Simulation summary

According to r²SCAN on HSE06 geometries, a $\mathrm{V_{Hf}}$ center in monoclinic HfO$_2$ (charge -1, spin 1/2, about C1 symmetry, nucleus: O with 1 O at 1.32 Å and 1 Hf at 2.73 Å, part of the defect and with the most spin) (remark: the state is in doubt) has a C$_Q$(¹⁷O) of 17.7 MHz and a site spin magnetisation (Voronoi-cell integration) of 0.619 electrons.
According to r²SCAN on HSE06 geometries, a $\mathrm{C_{O}}$ center in quartz (SiO$_2$) in P3$_2$21 (charge -1, spin 1/2, about C1 symmetry, nucleus: O with 2 Si at 1.59 to 1.65 Å, 2.82 Å from the atom with the most spin) has a C$_Q$(¹⁷O) of -4.78 MHz and a site spin magnetisation (Voronoi-cell integration) of 0.025 electrons.